DFT results

GGA-PBEsol gives PbHfO3 (space group R-3) (remark: doubtful: two programs disagree under PBEsol) a κ_L,c(300 K) of 0.937 W/(m K).
HSE predicts that GaNbO4 (space group I-4) (under uniaxial strain of +1% in the [110] direction) has a computed band gap E_g of 6.56 eV.
HSE06+D3 gives ZrCl4 (space group I-42m) (at 2 GPa) a relative volume change of -19.54 %.
GGA-PBEsol gives ilmenite-type NaMnCl3 a heat of formation of -1.37 eV atom⁻¹. As measured, NaMnCl3 (R-3) has a formation enthalpy of -214.5 kcal/mol (298 K, solution calorimetry).
GW (G0W0 from HSE06) predicts that AgIn2AsS2 (space group I-4m2) has a computed band gap E_g of 0.93 eV.
HSE gives Ca4S3Se (space group P4/mmm) (at a pressure of 1 GPa) a computed min. direct gap of 3.195 eV.
optB88-vdW predicts that LiHgBr3 (space group C2/m) has a heat of formation of -1.26 eV atom⁻¹.
r²SCAN gives In3NAsSb (space group P3m1) (+0.5% uniaxial strain along [1-100]) an a-axis lattice constant of 4.143 angstrom, a unit cell dimension c of 10.48 angstrom, a density of 5.943 g/cm^3, a mean distance to the closest neighbouring atom of 2.445 angstrom, a distance from indium to the closest atom in its first coordination shell of 2.162 angstrom and a distance from indium to the furthest atom in its first coordination sphere of 2.741 angstrom.
r²SCAN gives Sc3AlN4 (space group R-3m) a mean atomic volume of 10.7 Å3/atom.
TPSSh gives GaAlB2N4 (space group Cm) (-2.4% biaxial strain in the (100) plane) a computed band gap E_g of 4.63 eV.
revTPSS predicts that YAlF6 (space group Fm-3m) (under biaxial strain of +1.5% in the (001) plane) has an E(ε) − E(0) of 4.178 meV/atom and an avg. in-plane stress (+ = tension) of 3.565 GPa.
r²SCAN gives MnCo4Ga3 (space group R-3m) (remark: without LO-TO splitting) an ω_max(Γ) of 276 1/cm.